First-principles data

Within MACE-MPA-0 (machine-learned potential), Ag3Bi (Pmmn) is found to have an elastic Debye temperature of 130.6 K.
CsLu2F7 (cesium lutetium fluoride) (Cmmm, No. 65) was studied in DFT (PBEsol), where its elastic Debye temperature equals 304.7 K.
Within DFT (PBEsol), VCu2 intermetallic (P6/mmm, No. 191) is found to have an elastic Debye temperature of 477.2 K.
Within DFT (PBEsol), AgLi3Br3I (Cm, No. 8) is found to have an elastic Debye temperature of 134.5 K.
Within DFT (PBEsol), Nb2Mo intermetallic (I4/mmm, No. 139) is found to have an elastic Debye temperature of 337.1 K.
Within PET-OMat-S (machine-learned potential), ordered GaP0.2As0.4Sb0.4 (Imm2, No. 44) is found to have an elastic Debye temperature of 298.5 K.
ZnCd5S4Se2 (P3m1, No. 156) was studied in DFT (PBEsol), where its elastic Debye temperature equals 211.7 K.
Within DFT (PBEsol), SrCa2Se3 (strontium calcium selenide) (P-3m1, No. 164) is found to have an elastic Debye temperature of 306.9 K.